Simulation summary

TaPd6Cu [P4/mmm]
functional: r2SCAN meta-GGA
5d orbital population per Ta atom (occupied states): 3.6
E$_F$-referenced center of mass of the occupied Ta 5d partial DOS: -3.40 eV
4d orbital population per Pd atom (occupied states): 9.3
E$_F$-referenced center of mass of the occupied Pd 4d partial DOS: -2.94 eV
3d orbital population per Cu atom (occupied states): 9.8
E$_F$-referenced center of mass of the occupied Cu 3d partial DOS: -1.91 eV

LaTaSn [#129]
functional: r2SCAN meta-GGA
5d orbital population per La atom (occupied states): 2.2
E$_F$-referenced center of mass of the occupied La 5d partial DOS: -1.60 eV
4f orbital population per La atom (occupied states): 0.1
E$_F$-referenced center of mass of the occupied La 4f partial DOS: -1.16 eV
5d orbital population per Ta atom (occupied states): 4.0
E$_F$-referenced center of mass of the occupied Ta 5d partial DOS: -1.49 eV